Calculated properties

## Ba₃BeON₂ (P4/mmm, #123)
DFT (r2SCAN) results
r2SCAN gap without the coupling: 0.78 eV

## BaInTaO5 (C2/c)
hybrid DFT (HSE06) results
computed band gap: 4.28 eV

## YNiPdIn (F-43m)
DFT (r2SCAN) results
volume: 18.1 Å³/atom

## RbTlSe4 (Cm)
hybrid DFT (HSE06) results
computed least direct gap: 0.20 eV
computed band gap with spin-orbit coupling: 0.08 eV
computed least direct gap with spin-orbit coupling: 0.08 eV